Formula	Theory	Remark	Result
Al–N(CH₃)₃ bond cleavage, Al(N(CH₃)₃)* → Al* + N(CH₃)₃*, on Al/Rh-terminated RhAl (110)	rev-vdW-DF2	-	d(Al–N) at the transition state for the bond being cleaved 3.48 Å; absolute value of the transition-state imaginary frequency, frozen slab 58 1/cm; net charge on the adsorbate at the saddle point (Bader partitioning) 0.99 e; change in forward activation energy on including zero-point energy -0.08 eV
dissociation of Al(N(CH₃)₂)3Cl* into Al(N(CH₃)₂)2Cl* and N(CH₃)₂* on Al/Ni-terminated NiAl(110)	rev-vdW-DF2	-	d(Al–N) at the transition state for the bond being cleaved 2.78 Å; absolute value of the transition-state imaginary frequency, frozen slab 89 1/cm; net charge on the adsorbate at the saddle point (Bader partitioning) -1.14 e; change in forward activation energy on including zero-point energy -0.04 eV
surface reaction Al(N(CH₃)₂)(CH₃)₂(ads) → Al(CH₃)₂(ads) + N(CH₃)₂(ads) on the Al termination of Al₃Ta(110)	rev-vdW-DF2	-	d(Al–N) at the transition state for the bond being cleaved 2.93 Å; absolute value of the transition-state imaginary frequency, frozen slab 171 1/cm; net charge on the adsorbate at the saddle point (Bader partitioning) -1.10 e; change in forward activation energy on including zero-point energy -0.05 eV
the reaction Al(N(CH3)2)(C2H5)* → Al(C2H5)* + N(CH3)2* on Al/Sc-terminated Al3Sc(111)	rev-vdW-DF2	the saddle has no imaginary mode on a rigid slab	d(Al–N) at the transition state for the bond being cleaved 3.23 Å; change in forward activation energy on including zero-point energy -0.05 eV